Calculated properties

Pb2Si2GeC3 [Fmm2] / DFT (PBEsol) (remark: doubtful: the cell and its end members may not have kept one structure) / energy of mixing ΔE_mix (reference states: PbSiGe2 and PbSiC2, both in space group P-4m2): 147.7 meV atom⁻¹
PbSiGeC [I2_12_12_1] / r2SCAN meta-GGA (remark: doubtful: it includes the strain energy of another functional's geometry) / energy of mixing ΔE_mix (reference states: PbSiGe2 and PbSiC2, both in space group P-4m2): 124.3 meV atom⁻¹